Simulation summary

WCl4 on the (110) surface of tungsten was studied in r²SCAN+rVV10//rev-vdW-DF2 (remark: the same calculation in rev-vdW-DF2 missed its lab check on binding energies), where its harmonic ΔG_ads at 200 °C, 10 Pa equals -4.11 eV, its harmonic ΔG_ads at 300 °C, 10 Pa equals -3.81 eV and its harmonic ΔG_ads at 400 °C, 10 Pa equals -3.52 eV.
Within transition-state theory on ωB97M-V//PBE0-D3(BJ) with Lindemann falloff, the gas-phase reaction Al(CH3)ClI → AlCl + CH3I (remark: this method missed its lab check on main-group rates; the program warned about an electronic state) is found to have a log₁₀ of the unimolecular rate constant k_uni (s⁻¹) at 300 °C in 100 Pa of N2 of -23.2.
Within DFT-r2SCAN, a Ga atom (neighbours O at 1.80, 1.84 and 1.85 Å; nearest metal Zn at 2.76 Å; 1.69 Å from the defect) with the most spin in its sphere at an O vacancy (charge +1; the missing O was bonded to 1 In, 1 Ga and 2 Zn; nearest metals Ga at 1.7 Å, Zn at 2.3 Å, In at 2.4 Å, Zn at 2.5 Å and Zn at 3.3 Å) in a-In–Ga–Zn–O with cation ratio In:Ga:Zn = 4:1:1 (remark: not checked against measurements; a learned potential made the glass; it may ionize in a larger cell; this method's Ga and In couplings were 30 to 70% too small in two measured radicals; the isotropic part lacks core polarization; this form is never the stable one in HSE06) is found to have an isotropic ⁶⁹Ga hyperfine interaction A_iso of 1303 MHz, a ⁶⁹Ga principal HFCC (smallest in magnitude) of 1247 MHz, a principal value of A(⁶⁹Ga) with the second-largest magnitude of 1248 MHz and a largest-magnitude principal value of the ⁶⁹Ga hyperfine tensor of 1413 MHz.
Within scalar-relativistic r²SCAN, a single gas-phase pair of neutral Cd and Xe atoms (zero of energy at infinitely separated atoms, lowest electronic state obtained) (remark: not checked against measurements) is found to have a V(r = 1.4 Å) of 57.77 eV, a V(r = 1.5 Å) of 40.07 eV, a V(r = 1.6 Å) of 28.16 eV, a V(r = 1.8 Å) of 14.33 eV, a V(r = 2 Å) of 7.542 eV and a V(r = 2.2 Å) of 4.100 eV.
dissociative ionization of gaseous GeOCl2 into GeCl2 + O⁺ + 2 e⁻ by electron impact was studied in CCSD(T)//ωB97X-D3(BJ) (remark: not checked against measurements), where its thermochemical threshold Eth(0 K) equals 16.93 eV.
An inhibitor layer of (dimethylamino)dimethyl(octyl)silane (bound by SiMe2(nOct)(NMe2) + H* → SiC10H23* + C2H7N) on methylated amorphous SiO2 (a model of SiOCH), with 2.8 Si-CH3 and 1.4 OH per nm² (1.45 nm² cell) was studied in optB88-vdW//r²SCAN+rVV10 (remark: r2SCAN+rVV10 missed its lab check on layers' densities and losses; one more molecule would fit; one patch of a glass that a learned potential made; the slab may have a lower form), where its reaction energy per added molecule from 0 to 0.7 per nm² equals -1.56 eV and its reaction energy per added molecule from 0.7 to 1.4 per nm² equals -0.52 eV.
a wurtzite GaN (10-10) slab model (space group P63mc, 5 cation layers, no substrate) (bare surfaces) was studied in r²SCAN on r²SCAN+rVV10 geometries (remark: not checked against measurements), where its surface formation energy (mean of both faces) equals 1.88 J/m2, its energy difference ΔE relative to the bulk P63mc wurtzite polymorph equals 386.7 meV per cation and its abs(E_vac(top face) − E_vac(bottom face)) equals 0.00 eV.
the aqueous half-reaction [FeF3(H2O)3] + e⁻ ⇌ [FeF3(H2O)2]⁻ + H2O was studied in PBE0-D3(BJ)/SMD//B3LYP-D4 with no outer waters and a literature proton hydration energy (remark: the same calculation in ωB97M-V/SMD missed its lab check; the method's mean absolute error on like measurements is 0.38 V), where its E⁰ vs. standard hydrogen electrode equals -0.10 V.
gaseous Co(SiCl3)(CO)3 (name: tricarbonyl(trichlorosilyl)cobalt) was studied in ωB97M-V//ωB97X-D3(BJ), where its Co 3d AO contribution to the excess-electron MO (optimized anion) equals 36 %, its C 2p AO contribution to the excess-electron MO (optimized anion) equals 21 %, its O 2p AO contribution to the excess-electron MO (optimized anion) equals 10 %, its Si 3s AO contribution to the excess-electron MO (optimized anion) equals 10 %, its Cl 3p AO contribution to the excess-electron MO (optimized anion) equals 6 % and its Si 3p AO contribution to the excess-electron MO (optimized anion) equals 6 %.
Within r²SCAN + T-matrix and Boltzmann transport, a substitutional Sc impurity in diamond (carbon) (defect charge -1, concentration 1e20 cm⁻³, carrier-phonon scattering not included) (remark: this method missed its lab check on dopants that give free carriers; may not be converged in the phonon mesh) is found to have a 200 K lattice thermal conductivity of 650 W/mK, a 400 K lattice thermal conductivity of 424 W/mK and a 600 K lattice thermal conductivity of 381 W/mK.
The ligand transfer F* + SiCl4 → Cl* + SiFCl3, which hands Cl to a top Al atom (originally bonded to 5 F) on α-AlF3(01-12) at its fivefold site (1.92 nm² cell) was studied in RPBE//r²SCAN+rVV10 (remark: r2SCAN+rVV10 missed its lab check on barriers; this method's largest rise lies between other states), where its Ea from the adsorbed state equals 0.45 eV, its energy of the transition state relative to the isolated reactants equals 0.84 eV and its reverse activation energy from the adsorbed products equals -0.11 eV.
Within DFT-r2SCAN, an O atom (bonded to 2 In, 1 Ga and 1 Zn; 3.51 Å from the defect) at interstitial H (charge -1; as H on metal; nearest metals In at 1.7 Å, Ga at 2.4 Å, In at 2.6 Å, In at 3.1 Å and In at 3.2 Å) in amorphous-phase InGaZnO4 (remark: such values missed their lab check; a learned potential made the glass; usually not the lowest form at this charge) is found to have an oxygen-17 quadrupolar coupling C_Q of -2.15 MHz and a quadrupole asymmetry parameter η of 0.67.
SiMe4 adsorbed on Ir(111), with a quarter layer of O in fcc hollows (2×2) (molecular adsorption, coverage 0.98 nm⁻²) was studied in r²SCAN+rVV10, where its energy cost of deforming the surface to its adsorbed geometry equals 0.05 eV, its adsorbate deformation energy equals 0.16 eV, its adsorbate-surface interaction energy relative to the deformed fragments equals -0.97 eV and its dispersion component of the adsorption energy from the nonlocal correlation functional equals -0.49 eV.
a vacuum-separated Hf0.5Zr0.5O2 (101) slab containing 6 cation planes and constructed from the tetragonal structure (space group P42/nmc) (indexed on a 3.6 × 3.6 × 5.2 Å cell, Hf and Zr in alternate planes, bare, doped with 1 Ge for Hf per 45 Å² cell, dopants in the outermost cation layer) was studied in LDA on r²SCAN+rVV10 geometries (remark: the same calculation in r2SCAN+rVV10 missed its lab check), where its segregation energy from the film's middle (negative if favorable) equals 0.037 eV per Ge.
O in an interstitial site at the commensurate RuAl(110)/TiN(111) interface with N termination on the TiN side (areal solute density 1/1.64 nm⁻², commensurate 13:21 surface cells, θ = 11.3°, ε(TiN) = 1.7%, -1.2%) was studied in DFT-PBEsol (remark: the same calculation in r2SCAN missed its lab check; an idealized interface, with no sites tried inside the TiN), where its ΔW_sep per solute atom (Rice-Wang), solute on the RuAl fracture surface, negative for embrittlement equals -1.85 eV.
Within DFT-HSE06, a Co substitutional on Be in wurtzite beryllium oxide (#186) is found to have a nearest-neighbour distance dNN of Co (neighbour: O), charge +1 of 1.80 Å, a Co displacement from the ideal lattice site, charge state +1 of 0.07 Å, a nearest-neighbour distance dNN of Co (neighbour: O), charge 0 of 1.88 Å, a Co displacement from the ideal lattice site, charge state 0 of 0.03 Å, a nearest-neighbour distance dNN of Co (neighbour: O), charge -1 of 1.91 Å and a Co displacement from the ideal lattice site, charge state -1 of 0.10 Å.